Computed values

Formula & Case & Theory & Remark & Initial mean ICOHP of intact Ge–Ge backbonds, surface Ge later bonded to 2 added O [eV] & Average back-bond ICOHP to Ge after surface modification (unbroken bonds, surface Ge with 2 added O) [eV] \\
\hline
Ge(100)-(2×1):H (one H per dimer atom) with 18.8 O per nm² adsorbed & 1.28 nm² supercell & r²SCAN+rVV10 & a rebuilt layer, which a real surface needn't reach; from a provisional projection & -5.11 & -5.33 \\